formula, symmetry, case, method, remark, result
ordered Hf0.5Zr0.5O2, Pc, "tungsten–fluorine complex (W_Hf–F_O), polar orthorhombic phase, Hf and Zr in alternate (001) planes, charge -1, spin 1, on the O site with 2 Hf and 1 Zr at a mean 2.11 Å, about C1 symmetry, nucleus: W with 5 O at 2.05 to 2.25 Å, 1 F at 2.32 Å and 1 Zr at 2.81 Å, part of the defect and with the most spin", r²SCAN on HSE06 geometries, -, net spin on the atom (in its Voronoi cell) 1.508 electrons
beta-Ga2O3, C2/m, "Mo on Ga's site, on the Ga site with 4 O neighbours at a mean 1.84 Å, net spin 0 μB at charge +3 and 1 μB at charge +2, in a metastable form at charge +2", r2SCAN meta-GGA, -, mass-weighted displacement ΔQ between the charge states (+3/+2) 4.01 amu^½ Å; largest displacement of an atom between the charge states (+3/+2) 0.30 Å
monoclinic zirconium oxide, -, "silicon–chlorine complex (Si_Zr–Cl_O), charge 0, spin 1/2, on the O site with 3 Zr at a mean 2.09 Å, about C1 symmetry, nucleus: Zr with 7 O at 2.05 to 2.32 Å, 5.65 Å from the atom with the most spin", DD-PBE0 on HSE06 geometries, "hardly checked against measurements for such a metal; this charge is never the stable one; the orbital term is left out, and may be large; the isotropic part lacks core polarization", axial ⁹¹Zr hyperfine coupling b (A∥ = a + 2b) 0.43 MHz
amorphous oxide with a metal composition of In:Ga:Zn = 3:1:1, -, "O atom (neighbours Ga at 1.92 Å (which has 3 O), Zn at 1.96 Å (4 O), In at 2.06 Å (5 O), In at 2.31 Å (5 O); 2.42 Å from the defect) at an O vacancy with one H 2.9 Å away (charge 0; as H on metal; the missing O was bonded to 2 In, 1 Ga and 1 Zn; the metals nearest to the vacant site are Ga at 1.6 Å, In at 2.2 Å, In at 2.3 Å, Zn at 2.4 Å and Ga at 3.2 Å)", HSE06 on r²SCAN geometries, not checked against measurements; a learned potential made the glass; the structure isn't a minimum in HSE06; it may ionize in a larger cell; this form is never the stable one in HSE06, isotropic ¹⁷O hyperfine coupling -66.5 MHz; principal ¹⁷O hyperfine value (smallest in size) -52.3 MHz; principal ¹⁷O hyperfine value (middle in size) -52.4 MHz; principal ¹⁷O hyperfine value (largest in size) -94.7 MHz
oxygen vacancy near the interface of silicon (001) with Al2O3, -, "interface 2 between the lower (001) face of Si and amorphous Al2O3, 6.7 Å into the Al2O3, 3 Al nearest neighbours", HISS, one site in one model; a lower structure may be missing; the same calculation in HSE06 missed its lab check, effective correlation energy U (charge +1) 0.19 eV
oxygen vacancy near the interface of silicon (110) with SiO2, -, "3.4 Å into a-SiO2 from interface 2, 2 Si neighbors (EF = E_VBM of Si, μ set by O2 molecules)", HSE06 hybrid DFT, one site in one model; its rebonding leaves an atom further out short of a bond; not checked against measurements, formation energy (charge +2) 5.51 eV
clean copper (100) surface, -, "ordered monolayer of the carboxylic acid C13H10O2 (R-COOH → RCOO* + ½ H2, R = biphenyl-4-yl), packing density 5.26 molecules/nm², 2 per supercell", optB88-vdW on rev-vdW-DF2 geometries, not checked against measurements, "reaction energy per molecule (from the uncoated surface and the gas, negative if favourable) -1.91 eV"
"coherent, periodic (111) multilayer of perovskite-phase CaTiO3 and CaHfO3", -, "1/1 cation-layer stacking, stress-free", r²SCAN+rVV10, not checked against measurements, energy relative to 0.5 perovskite CaTiO3 + 0.5 perovskite CaHfO3 59.9 meV per formula unit
C2H4 adsorbed on Cl-terminated Ge(100)-(2×1) with one Cl per dimer atom, -, "coverage 0.78 per nm², reacted: 2 of its C on 1 Ge, inserted into a surface bond, and in the surface 1 Ge-Ge bond opened", HSE06-D3//r²SCAN+rVV10, not checked against measurements; other products may be lower, reactive adsorption energy from the gas (negative if exothermic) -0.87 eV
amorphous SiO2 with 4.1 OH per nm², -, "etch step (*O)2SiF2 + HF(g) → (*O)SiF3 + *OH (HF breaking the Si-O back bond), at a site where one Si atom starts bonded to F at 1.58, F at 1.58, O at 1.59, O at 1.61 Å, 1.45 nm² cell", HSE06-D3(BJ)//r²SCAN+rVV10, "r2SCAN+rVV10 missed its lab check on barriers; one patch of a glass that a learned potential made; one site of one small amorphous model; the surface is metastable, as it has a lower form", activation barrier (from the adsorbed state) 1.14 eV
the aqueous cleavage of the Si-N bond of Si(NHSiH3)F2-NHSiH3 (a cluster model of silicon nitride) by OH⁻ with N(CH3)4⁺, -, "3 further explicit waters, etchant at 1 mol/L, its parts already together, an alternative to the lowest path found, associative path", ωB97M-V/C-PCM//B3LYP-D4, this method missed its lab check; the vibrations don't confirm a saddle; ωB97M-V's Si-N barriers are far below those from measured etch rates, Gibbs energy barrier at 25 °C (largest rise from the reactants or any minimum reached first) 60.4 kJ/mol
elementary step AlH(CH3)2* ⟶ AlH(CH3)* + CH3* on Al3Ti(110) (Al termination) precovered with 3.6 N(CH3)2/nm², -, lateral cell area: 1.4 nm², harmonic transition-state theory on optB88-vdW//rev-vdW-DF2, "the same calculation in rev-vdW-DF2 missed its lab check on clean surfaces' barriers; the layer rearranges into a higher form than its reference, and a lower one may exist; the saddle has no imaginary mode on a rigid slab", "log10 of the backward rate constant in s⁻¹ (300 °C, per site at unit coverages) 7.5"
H_i in a-In-Ga-Zn-O (In:Ga:Zn = 5:1:3), -, "electron chemical potential at the CBM, ½H2 as the reservoir", HSE06 (relaxed in HSE06), "a learned potential made the glass; the activation energy is too high, to judge by measurements", standard deviation over samples of the lowest formation energy plus long-range migration barrier (charge +1) 0.08 eV
"chlorine incorporated in place of oxygen in an amorphous oxide of In, Ga and Zn in the atomic ratio 1:2:1", -, "oxygen position formerly bound to two gallium atoms at 1.95 and 1.98 Å, zinc at 2.03 Å and indium at 2.16 Å", r2SCAN meta-GGA, a learned potential made the glass; not checked against measurements; one site in one model; may include the glass's own relaxation, "Fermi level, counted upwards from the conduction band minimum, at which the ion takes two electrons and parts into a neutral O vacancy and a distant ion (charge +1) 0.62 eV"
"Er-substituted Pbca Hf0.5Zr0.5O2 (antipolar orthorhombic), Er/(all cations) = 6.25%, compensating O vacancy site fraction = 1.56%", -, "0% biaxial strain relative to the polar phase's (111) plane, lowest-energy orientation for this phase, one Hf15Zr15Er2O63 SQS cell", r²SCAN+rVV10, not checked against measurements; 4f levels left out, calculated band gap (counting any defect levels) 3.9 eV
amorphous In-Ga oxide (In:Ga = 1:5), -, "O atom (bonded to 3 Ga; 3.32 Å from the defect) at an O vacancy (charge 0; the missing O was bonded to 4 Ga; nearest metals Ga at 1.5 Å, Ga at 2.0 Å, Ga at 2.3 Å, Ga at 2.4 Å and Ga at 3.3 Å)", HSE06 on r²SCAN geometries, "such values missed their lab check; a learned potential made the glass; the sign means little, as η is near 1", quadrupole coupling C_Q of ¹⁷O 5.40 MHz
first transition state for cleavage of the Ti–O bond in the TiO2 cluster model TiF3-OTi(OH)3 by HF2⁻ in aqueous solution, -, "3 further explicit waters, etchant at 1 mol/L, a path on which the metal first binds the new group; at this point: Ti-F forms and H transfer", B3LYP-D4/C-PCM, -, magnitude of the imaginary frequency 90 cm-1; Ti-F distance (forming bond) 2.845 Å; angle between the forming bond and the bond to the leaving group 73 degrees
amorphous oxide with a metal composition of In:Ga:Zn = 2:1:1, -, "O atom (bonded to 1 In and 2 Ga; 3.41 Å from the defect) at interstitial H (charge -1; as a hydroxyl; nearest metals Ga at 2.4 Å, In at 2.5 Å, Ga at 2.7 Å, Zn at 2.7 Å and In at 2.7 Å)", r2SCAN meta-GGA, "such values missed their lab check; a learned potential made the glass; metals trap two of the electrons, and in HSE06 such forms are almost never as stable as charge +1; includes a lasting rearrangement of the glass", quadrupole coupling C_Q of ¹⁷O -4.02 MHz; field-gradient asymmetry η 0.46
O vacancy complexed with added fluorine near the interface of an Al2O3 film with its Ge(001) substrate, -, "a-Al2O3, 0.4 Å from interface 1 = upper Ge(001) surface in contact with Al2O3", HSE06 hybrid DFT, one site in one model, "net spin moment (charge state -3) 0.00 μB; length of the F atom's shortest bond, to Al (charge state -3) 1.699 Å; intrinsic atomic orbital (IAO) charge of the F atom (charge state -3) -0.59 e"
bixbyite indium sesquioxide, Ia-3, "technetium incorporated on the indium sublattice (Tc_In), at the In site with 6 O neighbors (average distance 2.18 Å), spin moment 2 μB in the +2 charge state and 3 μB in the +1 charge state, with the +2 charge state in a metastable structure", r2SCAN meta-GGA, "the host also self-traps holes; such barriers missed their lab check, and real ones can be far lower", classical capture barrier from the configuration-coordinate curves (hole capture at charge +1) 0.03 eV; Marcus capture barrier (hole capture at charge +1) 0.03 eV
PtSSe (S-Pt-Se from the top) on PtSe2 in the AbC BcA stacking, -, "stacking listed bottom to top, anions in uppercase, layers strained to a common in-plane lattice constant", HSE06 on r²SCAN+rVV10 geometries, not checked against measurements, valence band maximum relative to the vacuum above (at 0.24 of the way from Γ to K) -6.577 eV; share of the valence band maximum on layer 1 from the bottom 56 %; share of the valence band maximum on layer 2 from the bottom 44 %; conduction band minimum relative to the vacuum above (at 0.72 of the way from Γ to K) -5.020 eV; share of the conduction band minimum on layer 1 from the bottom 71 %; share of the conduction band minimum on layer 2 from the bottom 29 %
Si0.5Ge0.5(100)-(2×1):H with one H per dimer atom, -, "N atom (in C6H18N3Ti; bonded to 2 C and Ti; one of 3 alike) of the adsorbed product of the step Si-H* + Ti(NMe2)4 → Si-Ti(NMe2)3* + HNMe2, surface concentration Γ = 0.82 nm⁻²", r²SCAN ΔSCF on r²SCAN+rVV10 geometries, not checked against measurements; one random arrangement of the alloy; the product may have lower forms, core-level N 1s binding-energy shift (relative to N bonded to 2 C and Ti in gaseous Ti(NMe2)4) 0.05 eV; initial-state part of the N 1s shift (relative to N bonded to 2 C and Ti in gaseous Ti(NMe2)4) 1.38 eV; final-state (screening) part of the N 1s shift (relative to N bonded to 2 C and Ti in gaseous Ti(NMe2)4) -1.33 eV
ordered Mg0.25Zn0.75Se, P-43m, "rhenium incorporated on the magnesium sublattice (Re_Mg), ordered alloy, Re and Mg chemical potentials of 0 and 0 eV, respectively, referenced to the pure elements", r²SCAN with HSE06 band edges, the defect may not keep this charge in a larger cell; an unsure finite-size correction; not checked against measurements, formation energy with Fermi level at valence band top (charge +4) 3.75 eV
β-Si3N4(0001) with 6.0 NH2 and 6.0 NH per nm², -, "reaction N-H* + GeH4 → N-GeH3* + H2 (first ligand exchange), 1.50 nm² cell", r²SCAN+rVV10, this method missed its lab check on barriers, "activation barrier (from the adsorbed state) 1.90 eV; transition-state energy (relative to the separated reactants) 1.66 eV; reverse barrier (from the adsorbed products) 1.72 eV; overall barrier (largest rise from any state to a later one, desorption included) 1.90 eV"